{"formula": "Ru2RhAl4", "sg": "R-3m, No. 166", "xc": "r2SCAN", "bulk modulus B0 [GPa]": 173}
{"formula": "Li2FeGeSe4", "sg": "Pmn21, No. 31", "xc": "PET-OMat-S (machine-learned potential)", "bulk modulus B0 [GPa]": 34}
{"formula": "Sc2FeAl4Ge2", "sg": "I4/mmm", "xc": "MACE-MPA-0 (machine-learned potential)", "bulk modulus B0 [GPa]": 98}
{"formula": "ordered Sn0.75Si0.25O2", "sg": "C222, No. 21", "xc": "PBEsol", "bulk modulus B0 [GPa]": 168}
{"formula": "MgHfNi4", "sg": "F-43m, No. 216", "xc": "HSEsol", "bulk modulus B0 [GPa]": 179}
{"formula": "Rb2SrZn2S4", "sg": "C2/m, No. 12", "case": "lattice fixed to that of Rb2CaZn2S4", "xc": "SevenNet-0 (machine-learned potential)", "bulk modulus B0 [GPa]": 33}
{"formula": "Sn2Te", "sg": "P63/mmc, No. 194", "xc": "PET-OMat-S (machine-learned potential)", "bulk modulus B0 [GPa]": 40}
{"formula": "carbon dioxide", "sg": "P42/mnm, No. 136", "case": "at a pressure of 4 GPa", "xc": "LDA", "bulk modulus B0 [GPa]": 39, "experimental value": "CO2 (I, Pa-3): bulk modulus 6 GPa (high-pressure phase, zero-pressure value)"}
{"formula": "Cs3NbO8", "sg": "I-42m, No. 121", "xc": "MACE-MPA-0 (machine-learned potential)", "bulk modulus B0 [GPa]": 31}
{"formula": "Pb4CGe3", "sg": "P3m1", "xc": "r2SCAN", "bulk modulus B0 [GPa]": 37}
{"formula": "CdGd3O", "sg": "R-3m, No. 166", "xc": "SevenNet-0 (machine-learned potential)", "bulk modulus B0 [GPa]": 66}
{"formula": "Ag2SiSeTe2", "sg": "Cmc21, No. 36", "xc": "PET-OMat-S+D3(BJ) (machine-learned potential)", "bulk modulus B0 [GPa]": 43}
{"formula": "VAg3", "sg": "Pm-3m, No. 221", "xc": "PET-OMat-S (machine-learned potential)", "bulk modulus B0 [GPa]": 96}
{"formula": "SrPb2Te3", "sg": "P-3m1, No. 164", "case": "lattice fixed to that of SrSn2Te3", "xc": "rVV10+SOC", "bulk modulus B0 [GPa]": 44}
{"formula": "KNiSbBr2Cl4", "sg": "C2, No. 5", "xc": "PBEsol", "bulk modulus B0 [GPa]": 16}
{"formula": "Mn2Zr2CSi2", "sg": "I4/mmm, No. 139", "xc": "PBEsol", "bulk modulus B0 [GPa]": 192}
{"formula": "BeZnSi2As4", "sg": "C2, No. 5", "xc": "MACE-MPA-0 (machine-learned potential)", "bulk modulus B0 [GPa]": 74}
{"formula": "Sr2In6Sn", "sg": "P-3m1", "xc": "MACE-MPA-0 (machine-learned potential)", "bulk modulus B0 [GPa]": 29}
{"formula": "ScZr4TiPb4", "sg": "P4/m", "xc": "PET-OMat-S (machine-learned potential)", "bulk modulus B0 [GPa]": 91}
{"formula": "Ir7In", "sg": "Fm-3m, No. 225", "xc": "PBEsol", "bulk modulus B0 [GPa]": 335}
{"formula": "Cr2AuSe4", "sg": "Fd-3m, No. 227", "xc": "PBEsol", "bulk modulus B0 [GPa]": 87}
{"formula": "zinc metagermanate", "sg": "Amm2, No. 38", "xc": "rigid-ion Morse (force field)", "bulk modulus B0 [GPa]": 103}
{"formula": "Ta2Nb3Ti2", "sg": "R-3m, No. 166", "xc": "rVV10", "bulk modulus B0 [GPa]": 158}
{"formula": "Mn3Cu11", "sg": "C2/m, No. 12", "xc": "SevenNet-l3i5 (machine-learned potential)", "bulk modulus B0 [GPa]": 110}
{"formula": "ordered Mg0.125Hg0.875S0.5Se0.5", "sg": "P3m1, No. 156", "xc": "PET-OMat-S (machine-learned potential)", "bulk modulus B0 [GPa]": 44}
{"formula": "ZrICl", "sg": "P-1, No. 2", "xc": "PET-MAD-S 1.6+D3(BJ) (machine-learned potential)", "bulk modulus B0 [GPa]": 28}
{"formula": "ordered SrS0.25Se0.75", "sg": "Cmmm, No. 65", "case": "lattice fixed to that of Ba4SSe3", "xc": "PET-OMAD-S (machine-learned potential)", "bulk modulus B0 [GPa]": 23}
{"formula": "MnCoPt2Ni2", "sg": "P2/m, No. 10", "xc": "PET-OMat-S (machine-learned potential)", "bulk modulus B0 [GPa]": 191}
{"formula": "SrPb2N2", "sg": "P-3m1, No. 164", "xc": "PBEsol", "bulk modulus B0 [GPa]": 46}
{"formula": "ordered K1.5Na0.5AuSb", "sg": "Pm, No. 6", "xc": "PBEsol", "bulk modulus B0 [GPa]": 21}
{"formula": "ordered Cd0.375Zn0.625S0.75Te0.25", "sg": "P3m1, No. 156", "xc": "Stillinger-Weber (force field)", "bulk modulus B0 [GPa]": 86}
{"formula": "ordered LiNbSe0.5Te1.5", "sg": "P3m1, No. 156", "case": "at a pressure of 4 GPa", "xc": "PBEsol", "bulk modulus B0 [GPa]": 79}